DFT results

| Crystal | Symmetry | System | Theory | Remark | Result |
|---|---|---|---|---|---|
| NiSi (nickel monosilicide) | #62 | free-standing 1.84 nm thick (010) film, d = 11 ML, current parallel to [001], T = 300 K | PBEsol on rescaled r²SCAN geometries | not checked against measurements | width-normalised ballistic conductance for a chemical potential shift of -0.2 eV 10.1 G₀/nm; width-normalised ballistic conductance for a chemical potential shift of -0.1 eV 10.4 G₀/nm; width-normalised ballistic conductance for a chemical potential shift of +0.1 eV 10.1 G₀/nm; width-normalised ballistic conductance for a chemical potential shift of +0.2 eV 10.1 G₀/nm |
| monoclinic ZrO2 | P21/c | Fe on Zr's site, charge +1, spin 5/2, about C1 symmetry, nucleus: O with 1 Fe at 1.97 Å and 3 Zr at 2.21 to 2.36 Å, 1.97 Å from the atom with the most spin | HSE | - | p contribution to the site's PAW-sphere spin magnetisation -0.007 electrons |
| surface reaction Ta(NH2)Cl5* → TaCl5* + NH2* on the N termination of ε-phase TaN(10-11) | - | - | RPBE//rev-vdW-DF2 | this method puts whole depositions too far uphill | Δ_rE for separately adsorbed species -2.07 eV |
| phosphorus on the Al sublattice at the Σ3 (111)[1-10] symmetric tilt grain boundary in RuAl with the CsCl structure | - | 6.49 solutes per nm² of boundary | PBEsol + Landauer transport | the same calculation in r2SCAN missed its lab check on pure metals' clean boundaries; may not be converged | added area-specific resistance vs. the undoped boundary 0.18 fΩ m²; RA 1.68 fΩ m²; mean reflection coefficient for electrons 69.9 %; conductance per area from the Landauer formula 0.4164 ×10¹⁵ S/m² |
| e + SiH3(OCH2CF3) → OCH2CF3 + SiH3+ + 2e (dissociative ionization, gas phase) | - | - | B2GP-PLYP-D3(BJ)//ωB97X-D3(BJ) | not checked against measurements | thermochemical onset at 0 K 12.78 eV |
| ion-pair production in the gas phase (e + GeCl3(NH2) → GeCl2(NH2)⁺ + Cl⁻ + e) | - | - | PBE0-D3(BJ)//ωB97X-D3(BJ) | not checked against measurements | thermochemical onset at 0 K 7.99 eV |
| reaction SiN(CH3)2* → N(CH3)2* + Si* on Si-terminated hexagonal MoSi2(10-11) | - | - | RPBE//rev-vdW-DF2 | - | intrinsic activation energy of the surface step, from the adsorbed reactant 0.96 eV |
| polar orthorhombic (Pca21) Hf0.5Zr0.5O2 with La on 12.5% of the cation sites and compensating vacancies on 3.12% of the O sites | - | stress-free, one quasi-random Hf14Zr14La4O62 cell, uniform polarization reversal with oxygen crossing the cation planes, through Pbcm | HSE06 on r²SCAN+rVV10 geometries | includes an atom's hop to another site | theoretical band gap E_g (at the transition state) 4.36 eV |
| Pca2₁ Hf0.5Zr0.5O2 with Ga on 12.5% and Ta on 12.5% of the cation sites | - | no applied stress, random alloy modelled by one Hf12Zr12Ga4Ta4O64 SQS, single-domain, axis convention: 1 the longest axis, 3 parallel to P on the fluorite-referenced branch | HSE | not checked against measurements; the polar phase is strongly distorted; functionals disagree widely | film piezoelectric modulus d33,f under substrate clamping, along c -8.62 pm/V |
| ZB indium phosphide | - | O_P defect, N_defect = 1e20 cm^-3, charge state +1, free-carrier scattering omitted | HSE06 (partly with r²SCAN force constants) + T-matrix and Boltzmann transport | the same calculation in r2SCAN missed its lab check on dopants that give free carriers; the change in the bonds probably reaches beyond the atoms calculated | LTC at 300 K with the defect modelled solely by its mass difference ΔM 69.1 W/m·K |
| an O vacancy near the interface of monoclinic HfO2(001) on amorphous SiO2 | - | 0.6 Å into the amorphous SiO2 from interface 1, total charge 0, reaction: the O vacancy + H2 → 2 H on its cations | r²SCAN + harmonic transition-state theory | one path at one site in one model; a lower spin state wasn't relaxed; only H's modes are counted, with one too many at the saddle; no tunnelling; not checked against measurements | forward kinetic isotope effect, k_H/k_D, at 125 °C 1.2; forward kinetic isotope effect, k_H/k_D, at 400 °C 1.3; factor by which the reverse reaction is faster with hydrogen than with deuterium at 125 °C 1.1; factor by which the reverse reaction is faster with hydrogen than with deuterium at 400 °C 1.0 |
| gaseous MoCpMe | - | name: (cyclopentadienyl)(methyl)molybdenum | binary-encounter-Bethe (BEB) theory on Hartree-Fock orbitals with an ωB97M-V threshold | not checked against measurements; Hartree-Fock's electronic state may differ from DFT's | total electron-impact ionization cross section at 8 eV 0.264 Å²; total electron-impact ionization cross section at 10 eV 0.974 Å²; total electron-impact ionization cross section at 12 eV 2.40 Å²; total electron-impact ionization cross section at 15 eV 4.59 Å²; total electron-impact ionization cross section at 20 eV 8.77 Å²; total electron-impact ionization cross section at 30 eV 14.5 Å² |